DFT results

compound; space group; system; theory; result
triclinic Be2GeSiAs2P2; P1; -; SCAN; volume 18.1 Å³ per atom
hexagonal Ta4GaAlC2; P-6m2; (11-20) face, 7.7 Å thick film; PBEsol; density of states within about 0.2 eV of the Fermi level 0.641 states/eV per atom
trigonal SrRuTeO6; P312; -; mBEEF; largest spin moment on one atom 1.524 μB
La7Rh3; P63mc; Ir substituting for Rh, 1 in 12; HSE06; theoretical gap between filled and empty levels 0.000 eV